DFT results

Task: estimate the DFT (PBEsol) result for diffusion of magnesium atoms along the Σ9 coincidence-site-lattice symmetric tilt boundary (221)[1$\bar{1}$0] in fcc aluminum (remark: the same calculation in r2SCAN missed its lab check).
Answer: migration barrier of the pair of substitutional Mg and a vacancy on Al sites (along [11-4]) 0.87 eV, migration barrier of the Mg interstitial or interstitialcy (along [1-10]) 0.46 eV and migration barrier of the Mg interstitial or interstitialcy (along [11-4]) 0.80 eV